When a regular C-C bond with added 2 H near the interface of SiO2 on the polar faces of 4H-SiC (model 4) (1.1 Å from the SiO2/4H-SiC(0001) Si-face interface (interface 1), on the 4H-SiC side) is calculated with r2SCAN meta-GGA (remark: one site in one model; a metastable level in HSE06; the defect moves or rebonds away from this site; the same calculation in HSE06 missed its lab check), the transition level above valence band of 4H-SiC (+2/+1) is 0.58 eV.